RPBE//rev-vdW-DF2 predicts that bond cleavage in SiH3SiHSiH3* to yield SiH3SiH* and SiH3* on the Si-terminated TiSi(210) slab (bulk cell with b < c < a) (remark: an adsorbate has partly split) has a reaction barrier measured from the adsorbed reactant of 0.55 eV.